Mn2CdZn [P4/mmm]; LDA (VWN); magnetic moment per atom: 1.58 μB per atom
Pb3HfNb2O9 [P4/mmm]; SevenNet-l3i5 (machine-learned potential) (remark: without LO-TO splitting); highest phonon wavenumber at q = 0 (without LO–TO splitting): 585 cm⁻¹